{"formula": "orthorhombic MoSiO₄", "sg": "Cmmm, #65", "xc": "SevenNet-0 (machine-learned potential)", "volume per atom [Å^3/atom]": 9.8}
{"formula": "trigonal ZnSiCl₆", "sg": "P3̄, #147", "xc": "AM05", "remark": "doubtful: it includes the strain energy of another functional's geometry", "ΔE vs. R3̄ order [meV atom⁻¹]": -36.80}
{"formula": "trigonal ReTaSe₃Te", "sg": "P3m1, #156", "xc": "DFT-LDA", "electronic DOS in a window of about ±0.2 eV centered on the Fermi energy [states/eV per atom]": 0.852, "largest local magnetic moment (spin contribution) [μ_B]": 0.000}
{"formula": "rhombohedral Li₂BrI", "sg": "R3m, #160", "xc": "PET-OMat-S (machine-learned potential)", "stiffness matrix element C44 [GPa]": 3.95}